Computed values

Task: estimate the HSE06 on r²SCAN geometries result for MgZnO2:W (space group Pmc2₁) with W substituting 6.25% of Mg, [W_Mg] = 1.3×10²¹ cm⁻³ (ordered alloy, periodic array of neutral dopants, at the undoped r2SCAN lattice, site symmetry m, no spin-orbit coupling) (remark: not checked against measurements; another form is close in energy, and other methods may prefer it).
Answer: mean energy of the second-lowest minority-spin W d level in the conduction band above the valence band edge 6.60 eV, bottom of the second-lowest minority-spin W d level in the conduction band above the valence band edge 6.25 eV, top of the second-lowest minority-channel W d-like state in the conduction band above the VB edge 7.08 eV, occupation of the second-lowest minority-spin W d level in the CB 0.0 % and W weight of the second-lowest minority-spin W d state in the conduction band 52 %